[r2SCAN+rVV10] SnRb2Sb2Se6 (space group P-3): crystal density = 4.76 g/cc, energy relative to competing phases = 6 meV atom⁻¹, E_coh = 3.17 eV/atom